Q: What does r²SCAN give for MoNiAs$_{2}$ (space group P6$_{3}$/mmc)?
A: The calculated bandgap energy is 0.0 eV.

Task: estimate the HSE result for H2I2Mn (space group C2/m).
Answer: calculated bandgap energy 3.3 eV

Task: estimate the HSE result for NiCrSe$_{4}$ (space group C2/m).
Answer: calculated bandgap energy 0.0 eV

Task: estimate the r²SCAN result for Pd$_{2}$PtGa (space group P4/mbm).
Answer: calculated bandgap energy 0.0 eV

Task: estimate the r²SCAN result for In$_{2}$SiClF$_{5}$ (space group I4mm).
Answer: calculated bandgap energy 3.3 eV

Q: What does HSE give for SeF (space group P1)?
A: The calculated bandgap energy is 2.3 eV.

Q: What does GW (G0W0@r2SCAN) give for BaZn$_{3}$V$_{2}$O$_{8}$(OH)$_{2}$ (space group R$\bar{3}$m)?
A: The calculated bandgap energy is 5.4 eV.

Task: estimate the HSE result for Li3UV2S6 (space group C2/m).
Answer: calculated bandgap energy 1.4 eV